ordered Cs<sub>2</sub>Te<sub>1.5</sub>S<sub>1.5</sub> (space group P1); an optimally tuned hybrid (PBE-based, with a spin-orbit correction); offset of the lowest direct gap above the band gap, calculated with the optimally tuned hybrid: 0.06 eV
Al<sub>2</sub>ScN<sub>3</sub> (space group Pmn2<sub>1</sub>); an optimally tuned hybrid (PBE-based); offset of the lowest direct gap above the band gap, calculated with the optimally tuned hybrid: 0.44 eV; SR exact-exchange weight from optimal tuning: 23.0 %; ⟨r²⟩ − ⟨r⟩² of the Wannier function used for tuning: 1.54 Å²
InGa3N4 (space group P63mc); an optimally tuned hybrid (PBE-based, with a spin-orbit correction); offset of the lowest direct gap above the band gap, calculated with the optimally tuned hybrid: 0.00 eV
MoHgAsPSe<sub>2</sub> (space group P3m1); an optimally tuned hybrid (PBE-based, with a spin-orbit correction); offset of the lowest direct gap above the band gap, calculated with the optimally tuned hybrid: 0.00 eV